Computed values

[HSE06] monoclinic ZrO2, scandium–germanium defect pair (Sc_Zr–Ge_Zr), charge 0, spin 1/2, about C1 symmetry, nucleus: Zr with 7 O at 2.04 to 2.29 Å, 6.73 Å from the atom with the most spin (remark: a lower, rearranged state exists; the isotropic part is numerically unsure by about 3 MHz; the isotropic part lacks core polarization): isotropic ⁹¹Zr hyperfine coupling a = -1.09 MHz
[r2SCAN on HSE06 geometries] ordered Hf0.5Zr0.5O2 (space group Pc), vacancy–magnesium defect pair (V_O–Mg_Hf), polar orthorhombic phase, Hf and Zr in alternate (001) planes, charge -1, spin 1/2, on the O site with 2 Hf and 1 Zr at a mean 2.11 Å, about C1 symmetry, nucleus: Zr with 6 O at 2.02 to 2.23 Å, with the most spin (remark: the isotropic part is numerically unsure by about 3 MHz; the isotropic part lacks core polarization; in a test radical the isotropic part was over 25% off the all-electron value): isotropic ⁹¹Zr hyperfine coupling a = -88.3 MHz